Compound	Symmetry	Case	Method	Remark	Result
OH-terminated monoclinic ZrO2(001) (7.5 bridging OH nm⁻²)	-	band of the bend of OH bonded to Mo and two Zr (mixed with the bend of OH bonded to two Zr; the higher in wavenumber of 2 such; one mode per cell) at the reacting site after the step O-H* + MoO2Cl2 → O-MoO2Cl* + HCl, 1.1 nm² cell	rev-vdW-DF2	such values missed their lab check in r2SCAN+rVV10; the product may have lower forms	harmonic wavenumber 758 cm-1
m-HfO2(-111) (bare, then O exchanged for 2 Br, 0.8/nm²)	-	recoil ejection of HfBr from the surface, kick along the outward normal to the group HfBr as a whole with ligands that it shared with its neighbours, which has 6 Hf-O and 1 Br-Hf bonds to the surface and whose Hf lies 2.67 Å below the highest atom, 1.31 nm² cell at 0 K, one trajectory after a recoil of 20.61 eV, the departing fragment being the kicked atoms with any ligands that hung on them, less any that have broken away	r2SCAN molecular dynamics	-	force pulling the departing fragment back (at 120.48 fs) 3.49 eV/Å; force pulling the departing fragment back (at 143.96 fs) 1.03 eV/Å; force pulling the departing fragment back (at 170.73 fs) 1.74 eV/Å; force pulling the departing fragment back (at 199.67 fs) 2.15 eV/Å; force pulling the departing fragment back (at 229.71 fs) 0.37 eV/Å; force pulling the departing fragment back (at 262.84 fs) -0.37 eV/Å
glassy Hf2Si2O5N2	-	reaction Si-O + H2 → Si-H + H-O of one molecule with one Si-O bond, at one 1.66 Å bond picked as typical, with the attacked Si bonded to 2 O and 2 N, and the leaving O to 1 Si and 2 Hf at angles of 92° and 97° to the bond	r2SCAN+rVV10	barely checked against measurements; a learned potential made the glass; other bonds change too; probably about 0.2 eV too low, to judge by coupled cluster on molecules; the search is unsure in glasses with a metal; the highest of 2 saddles	transition-state energy (relative to the free gas and the empty glass) 3.04 eV; activation barrier (from the molecule's lowest state beside the bond) 2.14 eV
OH-terminated α-cristobalite SiO2(101) with 4.9 single Si-OH groups per nm²	-	band of the O-H stretch of OH bonded to Si (one mode per cell) at the reacting site after the step O-SiMe3* + AlCl3 → O-AlCl2* + SiMe3Cl (earlier: SiMe3(NMe2) binds at O-H and loses NMe2 as HNMe2), 1.6 nm² cell	GGA-PBEsol	not checked against measurements; the product may have lower forms; rough, from few k-points	infrared intensity (per cell, summed over both in-plane directions) 240 km/mol
HfZrO4	Pc	substitutional Zn on the Hf site, polar orthorhombic phase, Hf and Zr in alternate (001) planes, charge -1, spin 1/2, about C1 symmetry, nucleus: Zn with 6 O at 2.09 to 2.26 Å, part of the defect, 2.09 Å from the atom with the most spin	PBEsol on HSE06 geometries	this charge is never the stable one	net spin on the atom (in its Voronoi cell) 0.007 electrons
TiSi	Pnma	substitutional Fe on the Si site, rich limits set by the pure elements or spontaneous vacancies, ignoring other compounds	RPBE on r2SCAN geometries	not checked against measurements	solution energy (Ti-rich, Fe from bulk Fe) -0.03 eV; solution energy (Si-rich, Fe from bulk Fe) 1.45 eV
the reaction (CH3)3CNH2* → CH3C(CH2)(CH3)NH2* + H* on Mo(110) precovered with 2.3 (EtCp) per nm²	-	1.75 nm² cell	harmonic transition-state theory on optB88-vdW//rev-vdW-DF2	the same calculation in rev-vdW-DF2 missed its lab check on clean surfaces' barriers; may be too fast, as any rise to the separated fragments isn't counted	log10 of the forward rate constant in s⁻¹ (200 °C) 4.4; log10 of the forward rate constant in s⁻¹ (300 °C) 5.8; log10 of the forward rate constant in s⁻¹ (400 °C) 6.8
rutile SnO2	-	substitutional Cd on the Sn site, charge 0, spin 1, about D2h symmetry, nucleus: Sn with 6 O at 2.06 to 2.07 Å, 4.21 Å from the atom with the most spin, mean of 8 alike	HSE06 hybrid DFT	the isotropic part lacks core polarization	isotropic ¹¹⁹Sn hyperfine coupling a 11.2 MHz; axial ¹¹⁹Sn hyperfine coupling b (A∥ = a + 2b) -0.23 MHz
diamond (C)	-	Au substitutional, charge +1, spin 1, about C3v symmetry, nucleus: C with 3 C at 1.50 Å and 1 Au at 1.90 Å, 1.9 Å from the atom with the most spin	HSE06 hybrid DFT	-	principal ¹³C hyperfine value (smallest in size) -2.03 MHz; principal ¹³C hyperfine value (middle in size) -2.03 MHz; principal ¹³C hyperfine value (largest in size) -6.93 MHz; core-polarization part of the isotropic ¹³C hyperfine coupling 1.30 MHz
RhCl(PF3)2* → RhCl(PF3)* + PF3* on CO-precovered Rh(211) (7.3 CO/nm²)	-	1.78 nm² cell	r2SCAN+rVV10//rev-vdW-DF2	the same calculation in rev-vdW-DF2 missed its lab check on clean surfaces' barriers; it may split as it lands; the slab's lower magnetic state isn't used	activation barrier from the adsorbed reactant 0.08 eV
clean (0001) surface of hexagonal La2O3	-	surface O atom (bonded to 3 La, and to Hf of the adsorbate; 0.4 Å above the adsorbate-free surface's top heavy atom) beside intact adsorbed HfCl4, coverage 0.83 per nm²	PBEsol ΔSCF on r2SCAN+rVV10 geometries	its lab check passed, but had no case like this; a little less sure, as it converged slowly	core-level O 1s binding energy (from the vacuum level of the adsorbate-free surface, calibrated to one measured line) 535.21 eV
adjacent Co_Mo–O_S complex in free-standing monolayer 2H-MoS2	-	-	rev-vdW-DF2	such values missed their lab check	transition level above valence band (+1/0) 0.33 eV; transition level below conduction band (+1/0) 1.39 eV; transition level relative to the vacuum level (+1/0) -5.83 eV; transition level above valence band (0/-1) 1.36 eV; transition level below conduction band (0/-1) 0.36 eV; transition level relative to the vacuum level (0/-1) -4.80 eV
gaseous SnH3Cl	-	name: chlorotrihydridotin	binary-encounter-Bethe (BEB) theory on G0W0 levels//ωB97X-D3(BJ)	not checked against measurements	total electron-impact ionization cross section at 12 eV 0.146 Å²; total electron-impact ionization cross section at 15 eV 1.50 Å²; total electron-impact ionization cross section at 20 eV 3.88 Å²; total electron-impact ionization cross section at 30 eV 6.83 Å²; total electron-impact ionization cross section at 50 eV 8.67 Å²; total electron-impact ionization cross section at 70 eV 8.74 Å²
a Ga dangling bond (backed by three N) with added F near the interface of SiO2 on the polar faces of GaN	-	0.6 Å into the GaN from interface 1, the Ga face, (0001), of GaN against SiO2	r2SCAN meta-GGA	one site in one model; the site was built around H, so may be tight; a lower structure may be missing; not checked against measurements	binding energy (positive if bound) relative to interstitial F 4.9 Å into the GaN (Fermi level at the VBM of GaN) 3.59 eV
adsorbate-free β-Si3N4(10-10)	-	C atom (bonded to 2 O and C, and to Si of the surface) of intact adsorbed acetic acid, coverage 0.76 per nm²	r2SCAN ΔSCF on r2SCAN+rVV10 geometries	its lab check passed, but had no case like this; at best metastable, as a reacted form is lower; a bond of the surface opens	core-level C 1s binding energy (from the vacuum level of the adsorbate-free surface, calibrated to one measured line) 292.49 eV
the reaction cyclo[CH2CH2CH2CHCH]* → cyclo[CH2CH2CHCHCH]* + H* on Si/Ti-terminated C54-TiSi2(131) (axes a < b < c)	-	-	harmonic transition-state theory on RPBE//rev-vdW-DF2	-	log10 of the forward rate constant in s⁻¹ (200 °C) 7.0; log10 of the forward rate constant in s⁻¹ (300 °C) 8.1; log10 of the forward rate constant in s⁻¹ (400 °C) 8.9; log10 of the backward rate constant in s⁻¹ (300 °C, per site at unit coverages) 11.2; log10 of the reaction probability per collision from the gas (300 °C) -8.8
a regular Si atom (as a self-trapping site) near the interface of SiO2 on the polar faces of 4H-SiC	-	1.4 Å into the amorphous SiO2 from interface 1, the Si face, (0001), of 4H-SiC against SiO2, at a site bonded to 4 O	TASK	one site in one model; shallow levels aren't counted	stable charge across the gap of 4H-SiC 0.00 e
amorphous 2:1:3 indium-gallium-zinc oxide	-	O atom (bonded to 1 In, 1 Ga and 2 Zn; 2.85 Å from the defect) at an O vacancy holding one H (charge +1; as H on metal; the missing O was bonded to 2 In and 1 Ga; nearest metals In at 2.1 Å, In at 2.3 Å, Ga at 2.7 Å, Zn at 3.0 Å and Ga at 3.2 Å)	r2SCAN meta-GGA	not checked against measurements; a learned potential made the glass; includes a lasting rearrangement of the glass; without the cell's charged background, about 0.2 eV higher per unit of positive charge; with the core hole its sign may differ	initial-state O 1s binding-energy shift (relative to its element's mean in the defect-free film) -0.54 eV; initial-state O 1s binding-energy shift (relative to the same atom without the defect) 0.07 eV
amorphous Ga-Zn oxide (Ga:Zn = 1:5)	-	Zn atom (bonded to 4 O; 3.98 Å from the defect) at an O vacancy (charge 0; the missing O was bonded to 4 Zn; nearest metals Zn at 1.3 Å, Zn at 1.7 Å, Zn at 1.8 Å, Zn at 2.9 Å and Zn at 3.5 Å)	LAK on r2SCAN geometries	such values missed their lab check; a learned potential made the glass	quadrupole coupling C_Q of ⁶⁷Zn 31.5 MHz
BN	F-43m	defect pair of a H interstitial defect and substitutional C on the B site, charge +1, spin 1/2, about C3v symmetry, nucleus: H with 1 N at 1.04 Å and 1 C at 1.27 Å, part of the defect, 1.27 Å from the atom with the most spin	HSE06 hybrid DFT	-	isotropic ¹H hyperfine coupling a -83.5 MHz; axial ¹H hyperfine coupling b (A∥ = a + 2b) 73.8 MHz; net spin on the atom (in its Voronoi cell) 0.110 electrons; net s spin on the atom (in its PAW sphere) -0.015 electrons; net p spin on the atom (in its PAW sphere) 0.054 electrons
Si(001)-(2×1), bare except at the reaction site	-	reaction SiHCl2* → SiHCl* + Cl* (decomposition of an adsorbed fragment; the group's Cl moves to a surface Si atom that is three or more bonds from its site, and its Si atom bonds to a surface Si atom that is two bonds from its site) at the two atoms of one dimer (Si-SiHCl2 and Si-H), 2.36 nm² cell	rev-vdW-DF2//r2SCAN+rVV10	not checked against measurements; the reference surface relaxed to a lower form	reaction energy (to the product, at the best site found) -0.70 eV
conversion of the ring species cyclo[CCCH2CHCCHCH2CH]* to cyclo[CCCHCH2CHCCHCH]* with release of H* onto Pt(111)	-	-	r2SCAN+rVV10//rev-vdW-DF2	not checked against measurements	reaction energy (each species adsorbed separately) 0.00 eV
initially bare monoclinic WO3(001), after adsorbing 5.5 HF per nm²	-	removal of one surface atom as WO2F2(g), 1.08 nm² cell	rev-vdW-DF2//r2SCAN+rVV10	not checked against measurements; an upper bound	removal energy (at the easiest site found, with any ligands taken from the surface) 3.84 eV
wurtzite GaN	P6_3mc	substitutional Nb on the Ga site, charge 0, spin 1, about C3v symmetry, nucleus: Ga with 4 N at 1.93 to 1.95 Å, 3.24 Å from the atom with the most spin, mean of 6 alike	PBEsol on HSE06 geometries	-	quadrupole coupling eQVzz/h of ⁶⁹Ga -4.63 MHz; net spin on the atom (in its Voronoi cell) 0.015 electrons
MgO	Fm-3m	B on Mg's site next to Li on Mg's site, in its lowest form at each charge	HSE06 hybrid DFT	not checked against measurements	transition level above valence band (+1/0) 0.26 eV; pressure coefficient of the transition level's height above the valence band (+1/0) -7 meV/GPa; pressure coefficient of the transition level's depth below the conduction band (+1/0) 72 meV/GPa
interstitial C in a TiN(001)/m-HfO2(010)/TiN(001) stack with an excess of 7.5 O per nm²	-	0.7 Å from the electrode's outer plane at interface 1, 9.4×10¹³ per cm²	GGA-PBEsol	one site in one model; not checked against measurements	formation energy at the electrode's Fermi level (against graphite) 1.26 eV
TaC	Fm-3m	vacancy-mediated Fe diffusion, on Ta's site, paired with a vacancy of Ta	r2SCAN meta-GGA	-	Bader charge of Fe (at the transition state) 0.83 e; magnetic moment of Fe (at the transition state) 2.60 μB; relaxation volume (at the transition state) 3.7 Å³; shortest Fe-C distance (at the transition state) 1.97 Å
polar orthorhombic (Pca21) HfO2 with Y on 12.5% of the cation sites, Ti on 6.25% of the cation sites and compensating vacancies on 3.12% of the O sites	-	stress-free, one quasi-random Hf26Y4Ti2O62 cell, uniform polarization reversal with oxygen crossing the cation planes, through Pbcm	DFT-LDA	the same calculation in r2SCAN+rVV10 missed its lab check; the polar phase is strongly distorted; real films switch at far lower fields	intrinsic coercive field from the path's steepest slope (forward) 17.6 MV/cm; intrinsic coercive field from the path's steepest slope (backward) 27.2 MV/cm
interstitial B atom at the commensurate interface between the Si-terminated (111) surfaces of CoSi2 and 3C-SiC	-	one solute atom per 1.10 nm², matched at 9:13 surface cells, rotated by 13.9°, SiC strained by 1.5% and 1.5%	r2SCAN meta-GGA	not checked against measurements; an idealized interface, with no sites tried inside the SiC; it's nearly two separate defects in one place; on the faces it's nearly two separate defects; includes a transfer of charge that parted faces wouldn't have	free-surface segregation energy from its most stable form, which pushes one Co off its site into an interstice, in bulk CoSi2 (negative if bound) (solute on the SiC fracture surface) -1.40 eV
rhombohedral Bi2Se3	R-3m	Fe interstitial defect	r2SCAN+rVV10	-	distance from the Fe atom to its nearest neighbour, Se (charge +3) 2.33 Å; distance from the Fe atom to its nearest neighbour, Se (charge +2) 2.63 Å
C-type Dy2O3	-	substitutional Ni on the Dy site, on the 8a site with 6 O neighbours at a mean 2.28 Å	HSE06 hybrid DFT	this charge state isn't settled	distance from the Ni atom to its nearest neighbour, O (charge +3) 1.83 Å; displacement of the Ni atom from the lattice site (charge +3) 0.28 Å
an extra S atom in amorphous TiSi	-	in one cell, at the most stable site, with nearby atoms Ti 2.28, Ti 2.30, Ti 2.38, Ti 2.50, Ti 2.54, Ti 2.69, Ti 2.72 Å away	r2SCAN meta-GGA	a most stable site has a host atom moved to another place, and a lower one may have been missed; a learned potential made the glass	vibrational frequency of S in the fixed host (lowest of three modes) 196 cm⁻¹; vibrational frequency of S in the fixed host (middle of three modes) 329 cm⁻¹; vibrational frequency of S in the fixed host (highest of three modes) 433 cm⁻¹